Computed values

[r²SCAN] Ba4SrZr5O15 (R-3m): V/N = 14.8 Å³ per atom
[r²SCAN+rVV10] CuMg8Cd16Zn7Se32 (C2): V/N = 26.1 Å³ per atom
[r²SCAN] chalcopyrite ZnSiSb2: V/N = 27.5 Å³ per atom
[r²SCAN] Tb2Ni12Ge7 (P-6): V/N = 13.5 Å³ per atom
[HSE] Li5TiP3 (C2/c): V/N = 16.4 Å³ per atom
[r²SCAN] Ti2Ta3W (P-1): V/N = 17.3 Å³ per atom
[r²SCAN+rVV10] Cd2Pb2As3N (C2): V/N = 25.6 Å³ per atom
[HSE] LiIn2PSe2 (I-4m2): V/N = 26.0 Å³ per atom